Relaxed structures from a DFT study of Nb at the coincidence interface of Ru(0001) with O-terminated α-quartz SiO2(0001)

They can include metastable forms and reference structures, such as a clean host or a free molecule. Learned potentials proposed many of the starting structures, and made any amorphous part.

A periodic cell (NbO48Ru90Si20), relaxed in r2SCAN with the first 25 atoms held:
159
Lattice="9.4652 2.342 0 -6.7608 7.0261 0 0.3336 -0.0335 25.4261" pbc="T T T"
Si 2.09 1.326 21.896
Si 6.592 3.058 21.914
Si 3.557 6.033 21.892
Si -1.089 5.077 21.99
O 6.552 4.449 22.728
O 3.452 4.636 22.679
O 1.813 2.608 22.83
O -4.709 7.048 22.891
O 6.249 1.89 23.028
O -1.665 6.231 23.013
O 3.222 7.204 22.991
O -0.812 3.856 23.058
Ru -3.401 7.061 24.588
Ru -0.599 7.055 24.646
Ru 7.449 2.318 24.739
Ru -0.624 2.4 24.715
Ru 2.076 2.408 24.726
Ru 4.856 2.367 24.683
Ru -1.95 4.682 24.677
Ru 0.694 4.678 24.705
Ru 3.458 4.68 24.659
Ru 6.185 4.686 24.655
Ru 2.101 7.044 24.679
Ru -5.979 7.071 24.673
Ru 4.692 7.06 24.674
Ru 1.762 0.847 1.285
Ru -2.32 3.191 1.3
Ru 0.4 3.189 1.319
Ru 3.114 3.193 1.3
Ru 5.807 3.215 1.314
Ru 8.523 3.189 1.295
Ru 1.751 5.53 1.278
Ru 4.461 5.538 1.28
Ru -3.661 5.551 1.263
Ru -0.962 5.555 1.284
Ru -2.302 7.873 1.276
Ru 0.398 7.875 1.326
Ru 3.085 7.884 1.307
Ru 0.4 0.102 3.431
Ru -0.955 2.432 3.442
Ru 1.759 2.436 3.442
Ru 4.45 2.432 3.422
Ru 7.166 2.444 3.441
Ru -2.318 4.782 3.414
Ru 0.406 4.782 3.419
Ru 3.103 4.779 3.43
Ru 5.797 4.785 3.431
Ru -3.651 7.121 3.416
Ru -0.958 7.122 3.433
Ru 1.748 7.11 3.431
Ru 4.459 7.118 3.421
Ru 1.758 0.892 5.566
Ru -2.313 3.239 5.559
Ru 0.402 3.236 5.566
Ru 3.103 3.236 5.562
Ru 5.806 3.236 5.578
Ru 8.517 3.233 5.578
Ru -3.656 5.581 5.565
Ru -0.959 5.58 5.562
Ru 1.749 5.575 5.583
Ru 4.456 5.585 5.561
Ru -2.307 7.918 5.58
Ru 0.394 7.917 5.564
Ru 3.105 7.916 5.569
Ru 0.414 0.138 7.691
Ru -0.957 2.479 7.689
Ru 1.753 2.473 7.708
Ru 4.457 2.476 7.696
Ru 7.151 2.476 7.693
Ru -2.304 4.819 7.707
Ru 0.385 4.818 7.691
Ru 3.112 4.818 7.699
Ru 5.801 4.803 7.703
Ru -3.653 7.157 7.709
Ru -0.965 7.161 7.721
Ru 1.742 7.162 7.695
Ru 4.461 7.154 7.704
Ru 1.788 0.944 9.847
Ru 0.413 3.241 9.805
Ru -2.329 3.257 9.818
Ru 3.079 3.263 9.83
Ru 8.513 3.279 9.799
Ru 1.763 5.608 9.796
Ru 4.461 5.602 9.85
Ru 3.108 7.935 9.791
Ru 0.379 7.953 9.823
Ru 5.806 3.245 9.861
Ru -3.662 5.61 9.854
Ru -0.979 5.636 9.868
Ru -2.31 7.958 9.877
Ru 0.365 0.114 11.783
Ru -0.923 2.483 11.815
Ru 0.437 4.831 11.779
Ru 1.7 7.174 11.819
Ru 4.377 2.541 11.867
Ru 7.257 2.52 11.88
Ru -2.334 4.732 11.885
Ru 3.058 4.879 11.861
Ru 5.819 4.857 11.902
Ru -3.579 7.153 11.924
Ru 4.436 7.233 11.883
Ru -0.955 7.178 12.099
Nb 1.708 2.635 12.528
O 8.773 2.221 13.526
O -2.96 3.461 13.626
O 1.636 4.514 13.589
O 0.543 6.874 13.599
O -0.154 2.429 13.743
O -2.231 7.304 13.74
O 3.407 2.586 13.782
O -4.875 5.264 13.838
Si -0.29 1.032 14.594
Si 1.024 5.683 14.602
Si 4.336 1.601 14.691
Si -3.857 4.342 14.683
O 5.683 2.425 15.083
O 1.197 0.972 15.21
O -0.158 5.024 15.464
O 2.178 6.288 15.539
O -2.802 5.175 15.587
O 4.761 5.738 15.698
O 8.116 3.196 15.784
O 3.608 1.238 16.087
Si 6.708 2.621 16.326
Si -1.453 4.919 16.429
Si 3.375 5.803 16.516
Si 2.074 1.043 16.558
O 3.015 4.316 17.01
O 0.056 8.208 17.049
O -1.51 3.456 17.108
O -4.878 6.67 17.283
O 6.309 3.714 17.451
O 1.614 2.234 17.56
O -1.336 6.027 17.587
O 3.441 6.77 17.806
Si 2.283 3.552 18.226
Si 7.205 4.855 18.188
Si -0.665 7.346 18.214
Si 3.922 8.163 18.467
O 1.194 4.495 18.967
O 6.138 5.694 19.049
O -1.835 8.157 18.953
O 2.654 8.9 19.131
O -1.129 1.902 19.165
O 3.363 3.184 19.343
O 0.471 6.97 19.289
O -4.364 5.673 19.56
Si 1.177 5.731 20.024
Si -0.41 0.788 20.084
Si 4.351 2.15 20.057
Si -3.538 4.451 20.2
O 2.648 6.13 20.55
O 0.968 1.325 20.724
O 5.545 3.012 20.699
O -2.088 4.878 20.758
O 3.551 1.339 21.196
O 8.056 2.722 21.289
O 0.351 5.402 21.367
O 5.079 6.259 21.436

A periodic cell (NbO48Ru90Si20), relaxed in r2SCAN with the first 25 atoms held:
159
Lattice="9.4652 2.342 0 -6.7608 7.0261 0 0.3336 -0.0335 25.4261" pbc="T T T"
Si 2.09 1.326 21.896
Si 6.592 3.058 21.914
Si 3.557 6.033 21.892
Si -1.089 5.077 21.99
O 6.552 4.449 22.728
O 3.452 4.636 22.679
O 1.813 2.608 22.83
O -4.709 7.048 22.891
O 6.249 1.89 23.028
O -1.665 6.231 23.013
O 3.222 7.204 22.991
O -0.812 3.856 23.058
Ru -3.401 7.061 24.588
Ru -0.599 7.055 24.646
Ru 7.449 2.318 24.739
Ru -0.624 2.4 24.715
Ru 2.076 2.408 24.726
Ru 4.856 2.367 24.683
Ru -1.95 4.682 24.677
Ru 0.694 4.678 24.705
Ru 3.458 4.68 24.659
Ru 6.185 4.686 24.655
Ru 2.101 7.044 24.679
Ru -5.979 7.071 24.673
Ru 4.692 7.06 24.674
Ru 1.764 0.831 1.288
Ru -2.318 3.176 1.302
Ru 0.403 3.174 1.324
Ru 3.116 3.18 1.303
Ru 5.806 3.201 1.317
Ru 8.522 3.174 1.296
Ru -3.661 5.537 1.263
Ru -0.961 5.538 1.287
Ru 1.753 5.517 1.275
Ru 4.462 5.522 1.277
Ru -2.3 7.857 1.279
Ru 0.4 7.862 1.327
Ru 3.087 7.868 1.31
Ru -0.952 2.4 3.446
Ru 1.762 2.401 3.43
Ru 4.455 2.4 3.427
Ru 7.168 2.409 3.445
Ru -2.315 4.746 3.417
Ru 0.41 4.747 3.423
Ru 5.799 4.749 3.433
Ru -6.357 7.09 3.435
Ru -3.65 7.085 3.428
Ru -0.954 7.086 3.432
Ru 1.754 7.076 3.429
Ru 4.459 7.083 3.422
Ru 3.107 4.743 3.451
Ru 1.761 0.832 5.571
Ru -2.303 3.182 5.566
Ru 0.407 3.182 5.584
Ru 3.112 3.182 5.574
Ru 5.808 3.18 5.591
Ru 8.519 3.176 5.568
Ru -3.655 5.526 5.563
Ru -0.951 5.523 5.566
Ru 1.759 5.519 5.572
Ru 4.459 5.524 5.572
Ru -2.299 7.861 5.565
Ru 0.401 7.863 5.564
Ru 3.108 7.861 5.592
Ru -0.945 2.399 7.704
Ru 1.757 2.393 7.695
Ru 4.47 2.392 7.705
Ru 7.162 2.401 7.71
Ru -2.293 4.742 7.703
Ru 0.4 4.742 7.693
Ru 3.116 4.735 7.735
Ru 5.813 4.727 7.702
Ru -6.346 7.084 7.709
Ru -3.64 7.086 7.713
Ru -0.957 7.083 7.716
Ru 1.754 7.087 7.697
Ru 4.468 7.076 7.706
Ru 1.799 0.814 9.845
Ru -2.299 3.164 9.815
Ru 0.407 3.176 9.818
Ru 8.521 3.182 9.821
Ru -3.641 5.535 9.844
Ru 1.778 5.518 9.809
Ru 4.447 5.492 9.844
Ru 3.11 7.829 9.808
Ru 0.377 7.859 9.844
Ru 3.116 3.203 9.863
Ru 5.802 3.171 9.881
Ru -0.949 5.54 9.863
Ru -2.303 7.85 9.897
Ru 1.695 2.352 11.838
Ru 0.461 4.717 11.815
Ru -6.389 7.024 11.812
Ru 1.717 7.087 11.845
Ru 4.445 7.112 11.85
Ru -0.913 2.412 11.87
Ru 7.26 2.423 11.894
Ru 4.465 2.454 11.909
Ru -2.316 4.644 11.855
Ru 5.863 4.789 11.901
Ru -3.725 6.981 12.046
Ru -0.847 7.033 12.002
Nb 3.083 4.605 12.352
O -2.273 7.972 13.438
O 8.869 2.16 13.586
O -3.003 3.657 13.582
O 1.538 4.6 13.71
O -4.565 5.749 13.689
O 0.447 6.957 13.652
O -0.757 2.399 13.836
O 3.912 3.4 13.812
Si -0.328 1.058 14.614
Si 4.469 2.111 14.645
Si -3.763 4.663 14.61
Si 0.978 5.809 14.67
O 1.219 1.258 15.073
O 5.937 2.533 15.134
O 4.734 6.109 15.541
O 2.164 6.455 15.542
O -0.105 5.157 15.646
O -2.695 5.414 15.561
O 3.616 1.619 15.909
O 8.359 3.008 15.981
Si 2.093 1.362 16.421
Si 6.88 2.587 16.449
Si -1.447 5.02 16.512
Si 3.422 6.069 16.472
O -1.582 3.514 17.065
O 3.232 4.586 17.069
O 0.048 8.151 17.115
O -4.764 7.031 17.268
O 1.64 2.575 17.392
O 6.429 3.698 17.536
O 3.522 7.088 17.702
O -1.398 6.037 17.759
Si -2.259 2.606 18.22
Si 2.352 3.798 18.176
Si -0.735 7.396 18.311
Si -5.459 6.11 18.396
O 1.227 4.747 18.85
O 4.832 1.268 18.889
O 6.088 5.807 18.993
O 2.677 9.113 19.029
O -1.125 2.111 19.26
O 3.294 3.299 19.374
O -4.337 5.829 19.53
O 0.344 7.11 19.474
Si 1.15 5.84 20.049
Si -0.423 0.907 20.081
Si 4.297 2.245 20.051
Si -3.566 4.556 20.166
O 2.625 6.209 20.571
O 0.961 1.376 20.744
O 5.522 3.048 20.709
O -2.109 4.923 20.761
O 3.537 1.376 21.175
O 8.041 2.742 21.246
O 0.361 5.337 21.358
O 5.054 6.31 21.382

A periodic cell (NbO48Ru90Si20), relaxed in r2SCAN with the first 25 atoms held:
159
Lattice="9.4652 2.342 0 -6.7608 7.0261 0 0.3336 -0.0335 25.4261" pbc="T T T"
Si 2.09 1.326 21.896
Si 6.592 3.058 21.914
Si 3.557 6.033 21.892
Si -1.089 5.077 21.99
O 6.552 4.449 22.728
O 3.452 4.636 22.679
O 1.813 2.608 22.83
O -4.709 7.048 22.891
O 6.249 1.89 23.028
O -1.665 6.231 23.013
O 3.222 7.204 22.991
O -0.812 3.856 23.058
Ru -3.401 7.061 24.588
Ru -0.599 7.055 24.646
Ru 7.449 2.318 24.739
Ru -0.624 2.4 24.715
Ru 2.076 2.408 24.726
Ru 4.856 2.367 24.683
Ru -1.95 4.682 24.677
Ru 0.694 4.678 24.705
Ru 3.458 4.68 24.659
Ru 6.185 4.686 24.655
Ru 2.101 7.044 24.679
Ru -5.979 7.071 24.673
Ru 4.692 7.06 24.674
Ru 1.766 0.832 1.288
Ru -2.316 3.178 1.3
Ru 0.405 3.175 1.325
Ru 3.119 3.179 1.303
Ru 5.81 3.2 1.317
Ru 8.525 3.175 1.296
Ru -3.658 5.539 1.263
Ru -0.958 5.541 1.282
Ru 1.754 5.519 1.278
Ru 4.464 5.524 1.279
Ru -2.296 7.857 1.275
Ru 0.401 7.861 1.326
Ru 3.09 7.871 1.309
Ru -0.948 2.402 3.442
Ru 1.772 2.402 3.429
Ru 4.462 2.402 3.428
Ru 7.174 2.411 3.44
Ru -2.309 4.75 3.414
Ru 3.114 4.747 3.436
Ru 0.414 4.754 3.423
Ru 5.805 4.755 3.432
Ru -6.351 7.094 3.434
Ru -3.643 7.086 3.424
Ru -0.947 7.09 3.445
Ru 1.759 7.079 3.43
Ru 4.469 7.085 3.425
Ru 1.771 0.839 5.569
Ru -2.294 3.184 5.563
Ru 0.418 3.183 5.566
Ru 3.122 3.189 5.567
Ru 5.819 3.182 5.591
Ru 8.529 3.184 5.562
Ru -3.643 5.529 5.578
Ru -0.941 5.526 5.568
Ru 1.768 5.524 5.579
Ru 4.468 5.528 5.576
Ru -2.289 7.868 5.567
Ru 0.412 7.868 5.568
Ru 3.122 7.866 5.58
Ru -0.932 2.41 7.699
Ru 1.777 2.396 7.701
Ru 4.482 2.402 7.717
Ru 7.176 2.405 7.695
Ru -2.279 4.748 7.697
Ru 0.419 4.745 7.69
Ru 3.129 4.75 7.725
Ru 5.82 4.736 7.711
Ru -6.329 7.096 7.703
Ru -3.635 7.086 7.7
Ru -0.938 7.092 7.726
Ru 1.769 7.082 7.693
Ru 4.49 7.081 7.717
Ru -2.285 3.174 9.814
Ru 0.414 3.167 9.812
Ru 8.535 3.198 9.804
Ru 1.771 5.524 9.838
Ru -0.936 5.554 9.836
Ru 0.4 7.859 9.836
Ru 3.132 7.857 9.802
Ru 1.814 0.829 9.86
Ru 3.151 3.205 9.854
Ru 5.83 3.153 9.875
Ru 4.466 5.511 9.87
Ru -3.605 5.555 9.851
Ru -2.281 7.866 9.855
Ru 0.461 4.702 11.829
Ru -6.392 7.052 11.796
Ru 1.812 7.086 11.829
Ru 4.494 7.149 11.84
Ru -0.911 2.416 11.866
Ru 1.786 2.413 11.852
Ru 7.281 2.428 11.88
Ru 4.487 2.485 11.936
Ru -2.286 4.668 11.87
Ru 5.855 4.779 11.896
Ru 3.037 4.755 11.969
Ru -3.701 6.989 12.065
Nb -0.857 7.059 12.284
O -2.3 8.002 13.469
O -3.05 3.636 13.561
O 1.474 4.773 13.602
O 2.046 9.113 13.554
O 3.654 3.298 13.714
O -4.537 5.772 13.709
O -0.835 2.332 13.829
O 0.081 6.948 14.002
Si -0.417 0.987 14.605
Si -3.739 4.664 14.617
Si 4.322 2.174 14.661
Si 0.94 5.795 14.755
O 1.111 1.2 15.104
O 5.758 2.673 15.174
O -2.571 5.362 15.495
O 2.179 6.475 15.524
O 4.766 6.161 15.604
O 0.034 4.973 15.801
O 3.518 1.582 15.91
O 8.236 2.936 15.946
Si 2.006 1.313 16.435
Si 6.756 2.567 16.445
Si -1.401 4.922 16.529
Si 3.414 6.056 16.472
O 3.19 4.55 17.015
O -0.095 8.095 17.028
O -1.639 3.423 17.063
O -4.819 6.965 17.258
O 1.595 2.526 17.424
O 6.392 3.623 17.614
O -1.413 5.944 17.778
O 3.477 7.025 17.75
Si 2.345 3.761 18.156
Si 7.172 4.892 18.254
Si -0.766 7.331 18.286
Si -5.491 6.06 18.413
O 4.819 1.186 18.921
O 1.241 4.701 18.87
O 6.07 5.774 19.021
O 2.659 9.084 19.051
O -1.138 2.088 19.284
O 3.335 3.272 19.321
O 0.38 7.088 19.395
O -4.348 5.805 19.531
Si 4.309 2.22 20.041
Si 1.159 5.83 20.032
Si -0.425 0.887 20.097
Si -3.568 4.543 20.175
O 2.628 6.204 20.57
O 0.965 1.365 20.74
O 5.537 3.027 20.695
O -2.111 4.915 20.763
O 3.538 1.389 21.184
O 8.051 2.731 21.273
O 0.351 5.366 21.348
O 5.058 6.312 21.402

A periodic cell (NbO48Ru90Si20), relaxed in r2SCAN with the first 25 atoms held:
159
Lattice="9.4652 2.342 0 -6.7608 7.0261 0 0.3336 -0.0335 25.4261" pbc="T T T"
Si 2.09 1.326 21.896
Si 6.592 3.058 21.914
Si 3.557 6.033 21.892
Si -1.089 5.077 21.99
O 6.552 4.449 22.728
O 3.452 4.636 22.679
O 1.813 2.608 22.83
O -4.709 7.048 22.891
O 6.249 1.89 23.028
O -1.665 6.231 23.013
O 3.222 7.204 22.991
O -0.812 3.856 23.058
Ru -3.401 7.061 24.588
Ru -0.599 7.055 24.646
Ru 7.449 2.318 24.739
Ru -0.624 2.4 24.715
Ru 2.076 2.408 24.726
Ru 4.856 2.367 24.683
Ru -1.95 4.682 24.677
Ru 0.694 4.678 24.705
Ru 3.458 4.68 24.659
Ru 6.185 4.686 24.655
Ru 2.101 7.044 24.679
Ru -5.979 7.071 24.673
Ru 4.692 7.06 24.674
Ru 1.761 0.832 1.286
Ru -2.321 3.178 1.301
Ru 0.399 3.175 1.323
Ru 3.114 3.178 1.305
Ru 5.803 3.201 1.317
Ru 8.52 3.175 1.296
Ru -3.664 5.539 1.262
Ru -0.964 5.54 1.287
Ru 1.749 5.519 1.279
Ru 4.458 5.525 1.28
Ru -2.306 7.856 1.275
Ru 0.397 7.862 1.327
Ru 3.085 7.87 1.311
Ru -0.96 2.402 3.443
Ru 1.757 2.401 3.429
Ru 4.445 2.401 3.43
Ru 7.161 2.41 3.443
Ru -2.322 4.75 3.416
Ru 3.099 4.745 3.438
Ru 0.4 4.752 3.426
Ru 5.791 4.754 3.431
Ru -6.364 7.092 3.436
Ru -3.657 7.088 3.442
Ru -0.962 7.088 3.431
Ru 1.745 7.079 3.434
Ru 4.453 7.086 3.425
Ru 1.75 0.841 5.577
Ru -2.314 3.184 5.563
Ru 0.392 3.187 5.57
Ru 3.098 3.184 5.579
Ru 5.798 3.186 5.578
Ru 8.503 3.18 5.566
Ru -3.667 5.529 5.569
Ru -0.963 5.528 5.579
Ru 1.744 5.524 5.576
Ru 4.446 5.527 5.572
Ru -2.314 7.865 5.57
Ru 0.391 7.865 5.566
Ru 3.098 7.865 5.589
Ru -0.963 2.401 7.7
Ru 1.745 2.405 7.693
Ru 4.448 2.404 7.709
Ru 7.142 2.403 7.71
Ru -2.309 4.745 7.695
Ru 3.098 4.74 7.725
Ru 5.794 4.737 7.709
Ru 0.38 4.751 7.71
Ru -6.366 7.087 7.698
Ru -3.662 7.089 7.734
Ru -0.971 7.09 7.706
Ru 1.742 7.094 7.713
Ru 4.444 7.083 7.7
Ru 1.778 0.831 9.848
Ru -2.319 3.167 9.818
Ru 0.373 3.168 9.814
Ru 8.495 3.19 9.812
Ru 1.755 5.524 9.839
Ru 3.112 7.86 9.823
Ru 3.109 3.173 9.858
Ru 5.785 3.169 9.883
Ru -3.666 5.545 9.851
Ru 4.433 5.512 9.864
Ru -0.984 5.557 9.853
Ru -2.315 7.85 9.86
Ru 0.367 7.854 9.854
Ru 0.325 0.03 11.814
Ru 0.394 4.711 11.809
Ru -0.935 2.389 11.873
Ru 1.722 2.42 11.862
Ru 7.215 2.413 11.889
Ru 4.438 2.493 11.949
Ru -2.311 4.654 11.862
Ru 3.014 4.701 11.937
Ru 5.814 4.807 11.891
Ru 1.718 7.102 11.856
Ru 4.41 7.098 11.87
Ru -0.888 7.03 12.014
Nb -3.74 6.99 12.28
O -2.276 7.953 13.494
O 8.924 2.146 13.613
O -3.062 3.659 13.558
O 1.527 4.46 13.572
O 0.483 6.861 13.64
O -0.817 2.38 13.847
O 4.007 3.379 13.784
O -4.462 5.811 13.811
Si -0.302 1.065 14.619
Si 1.099 5.679 14.585
Si 4.518 2.143 14.681
Si -3.662 4.666 14.676
O 1.252 1.318 15.05
O 6.008 2.481 15.165
O 2.36 6.33 15.348
O -2.477 5.399 15.484
O 0.102 5.091 15.702
O 4.914 6.163 15.713
O 3.647 1.64 15.934
O 8.427 3.001 16.007
Si 2.113 1.386 16.415
Si 6.949 2.582 16.477
Si -1.287 4.998 16.504
Si 3.491 6.057 16.46
O -1.5 3.51 17.078
O 3.29 4.594 17.1
O -4.775 7.036 17.235
O 0.133 8.162 17.172
O 1.66 2.591 17.394
O 6.478 3.712 17.534
O -1.313 6.037 17.734
O 3.421 7.128 17.653
Si -2.226 2.626 18.222
Si 2.376 3.81 18.181
Si -0.7 7.402 18.326
Si -5.49 6.12 18.362
O 1.246 4.762 18.843
O 4.84 1.258 18.88
O 6.106 5.834 18.966
O 2.665 9.145 19.013
O -1.123 2.142 19.299
O 3.296 3.29 19.388
O -4.368 5.817 19.493
O 0.336 7.114 19.526
Si 4.303 2.23 20.049
Si -0.424 0.918 20.089
Si -3.572 4.568 20.149
Si 1.152 5.835 20.058
O 2.624 6.211 20.576
O 0.965 1.375 20.745
O 5.528 3.036 20.706
O -2.122 4.947 20.763
O 3.54 1.365 21.174
O 8.046 2.742 21.253
O 0.366 5.304 21.358
O 5.05 6.309 21.363

A periodic cell (NbO48Ru90Si20), relaxed in r2SCAN with the first 25 atoms held:
159
Lattice="9.4652 2.342 0 -6.7608 7.0261 0 0.3336 -0.0335 25.4261" pbc="T T T"
Si 2.09 1.326 21.896
Si 6.592 3.058 21.914
Si 3.557 6.033 21.892
Si -1.089 5.077 21.99
O 6.552 4.449 22.728
O 3.452 4.636 22.679
O 1.813 2.608 22.83
O -4.709 7.048 22.891
O 6.249 1.89 23.028
O -1.665 6.231 23.013
O 3.222 7.204 22.991
O -0.812 3.856 23.058
Ru -3.401 7.061 24.588
Ru -0.599 7.055 24.646
Ru 7.449 2.318 24.739
Ru -0.624 2.4 24.715
Ru 2.076 2.408 24.726
Ru 4.856 2.367 24.683
Ru -1.95 4.682 24.677
Ru 0.694 4.678 24.705
Ru 3.458 4.68 24.659
Ru 6.185 4.686 24.655
Ru 2.101 7.044 24.679
Ru -5.979 7.071 24.673
Ru 4.692 7.06 24.674
Ru 1.76 0.829 1.288
Ru -2.324 3.175 1.298
Ru 0.398 3.171 1.324
Ru 3.113 3.176 1.305
Ru 5.802 3.2 1.312
Ru 8.518 3.173 1.297
Ru -3.664 5.533 1.265
Ru -0.965 5.538 1.287
Ru 1.749 5.515 1.28
Ru 4.459 5.521 1.278
Ru -2.305 7.854 1.278
Ru 0.396 7.859 1.329
Ru 3.083 7.868 1.31
Ru -0.964 2.393 3.443
Ru 1.756 2.394 3.432
Ru 4.445 2.396 3.429
Ru 7.16 2.406 3.442
Ru -2.325 4.741 3.416
Ru 0.399 4.744 3.424
Ru 3.099 4.736 3.435
Ru 5.79 4.745 3.449
Ru -6.367 7.088 3.436
Ru -3.659 7.08 3.43
Ru -0.963 7.081 3.432
Ru 1.745 7.072 3.432
Ru 4.455 7.077 3.424
Ru 1.748 0.827 5.575
Ru -2.319 3.173 5.566
Ru 0.394 3.173 5.57
Ru 3.099 3.173 5.584
Ru 5.795 3.174 5.578
Ru 8.505 3.168 5.581
Ru -3.671 5.516 5.579
Ru -0.963 5.516 5.564
Ru 1.739 5.511 5.572
Ru 4.446 5.518 5.574
Ru -2.316 7.853 5.569
Ru 0.389 7.851 5.562
Ru 3.095 7.856 5.578
Ru -0.969 2.384 7.691
Ru 1.743 2.377 7.708
Ru 4.444 2.381 7.711
Ru 7.145 2.384 7.697
Ru -2.316 4.73 7.693
Ru 0.371 4.729 7.708
Ru 3.099 4.726 7.707
Ru 5.789 4.719 7.73
Ru -6.362 7.079 7.711
Ru -3.666 7.068 7.723
Ru -0.972 7.073 7.706
Ru 1.735 7.074 7.704
Ru 4.452 7.066 7.706
Ru -2.331 3.14 9.811
Ru 0.373 3.146 9.814
Ru 8.483 3.174 9.818
Ru 1.739 5.503 9.819
Ru 0.359 7.838 9.841
Ru 3.091 7.833 9.803
Ru 1.774 0.809 9.87
Ru 3.11 3.179 9.85
Ru 5.786 3.169 9.87
Ru -3.663 5.502 9.867
Ru -0.985 5.527 9.863
Ru 4.451 5.49 9.869
Ru -2.333 7.829 9.884
Ru 0.384 4.675 11.814
Ru -6.431 7.032 11.811
Ru 1.699 7.058 11.835
Ru -0.942 2.365 11.864
Ru 1.709 2.399 11.856
Ru 4.412 2.419 11.897
Ru 7.244 2.39 11.892
Ru -2.33 4.613 11.867
Ru 2.987 4.715 11.892
Ru 4.426 7.13 11.868
Ru -3.718 6.948 12.031
Ru -0.894 7.048 11.995
Nb 5.688 4.692 12.334
O -2.224 8.042 13.47
O 1.626 4.406 13.585
O 0.51 6.783 13.606
O 2.162 9.157 13.621
O 4.494 3.581 13.75
O -3.014 3.655 13.686
O -4.513 5.764 13.724
O -0.803 2.359 13.844
Si -0.259 1.054 14.614
Si 4.677 2.199 14.638
Si 1.139 5.628 14.573
Si -3.667 4.764 14.69
O 1.299 1.327 15.005
O 6.159 2.361 15.213
O 2.364 6.312 15.362
O -2.482 5.521 15.478
O 0.094 5.066 15.657
O 4.932 6.25 15.74
O 3.666 1.854 15.836
O 8.527 3.019 16.041
Si 2.165 1.488 16.357
Si 7.062 2.58 16.533
Si -1.287 5.06 16.478
Si 3.508 6.134 16.48
O -1.538 3.582 17.062
O 3.351 4.698 17.186
O -4.674 7.164 17.241
O 1.677 2.702 17.311
O 0.272 8.199 17.297
O 6.524 3.745 17.516
O 3.428 7.272 17.603
O -1.261 6.102 17.702
Si -2.227 2.681 18.213
Si 2.386 3.867 18.181
Si -5.442 6.233 18.331
Si -0.664 7.439 18.364
O 1.238 4.802 18.837
O 4.855 1.303 18.859
O 6.085 5.863 18.958
O 2.703 9.25 18.972
O -1.12 2.218 19.299
O 3.26 3.283 19.393
O -4.352 5.865 19.479
O 0.291 7.116 19.618
Si 4.291 2.242 20.047
Si -0.425 0.979 20.076
Si -3.579 4.602 20.142
Si 1.145 5.837 20.083
O 2.622 6.213 20.579
O 5.504 3.049 20.723
O 0.953 1.412 20.762
O -2.122 4.962 20.758
O 3.533 1.352 21.159
O 8.032 2.763 21.214
O 0.379 5.267 21.376
O 5.044 6.336 21.354
